Formula, Symmetry, System, Functional, Remark, Result
the reaction 5 MoF6(g) + 13 SiH3CH3(g) → Mo5Si3(s) + 10 SiF3CH3(g) + 18 H2(g) + 3 CH4(g), -, -, ωB97M-V with measured sublimation enthalpies and rev-vdW-DF2's formation energy of the solid, this method missed its lab check, ΔH_298K for the reaction -49.99 eV
ruthenium silicide RuSi, "Pm3̄m, No. 221", Li on the Si site (Li_Si), RPBE on r2SCAN geometries, not checked against measurements; may not be converged with the cell's size, "Li impurity formation energy, referenced to bulk Li and bulk Si -0.66 eV"
Ni₂Al₃ intermetallic, "P3̄m1, No. 164", "interstitial O (Oᵢ), displacing one Ni atom from its lattice site", RPBE + defect scattering theory, "not checked against measurements; less reliable, as a host atom has left its site", "average residual resistivity per at.% over crystal directions, dilute limit 29.5 μΩ cm per at.%"
reaction Ni(iPr-amd)* → Ni(CH3CH(CH2)NC(CH3)NCH(CH3)CH3)* + H* on Ni/Si-terminated NiSi(010) (axes b < a < c), -, "iPr-amd: N,N'-diisopropylacetamidinate", RPBE//rev-vdW-DF2, "this method puts whole depositions too far uphill; may include a sideways shift of the top layer, which this method favours", "energy change of the surface reaction, each species adsorbed on its own -0.09 eV"